1. K$_3$Ce$_2$YSe$_6$ (C2/m, monoclinic): r²SCAN+rVV10 Y–Se nearest-neighbor distance 2.90 Å, Ce–Se nearest-neighbor distance 2.98 Å, K–Se nearest-neighbor distance 3.28 Å
2. BaIr2Si2 (Fddd): DFT (r2SCAN) reflectance at 450 nm 36 %, reflectance at 550 nm 37 %, reflectance at 633 nm 31 %, reflectance at 650 nm 31 %